First-principles data

Task: estimate the r²SCAN on HSE06 geometries result for a Be substitutional (BeC) in C in Fd$\bar{3}$m, cubic (charge -1, spin 1/2, about C3v symmetry, nucleus: C with 4 C at 1.53 to 1.55 Å, 4.02 Å from the atom with the most spin, mean of 3 alike) (remark: in a test radical the isotropic part was over 25% off the all-electron value).
Answer: ¹³C Fermi contact term a 7.56 MHz and dipolar ¹³C hyperfine coupling constant T (A∥ = a$_{iso}$ + 2T) 2.94 MHz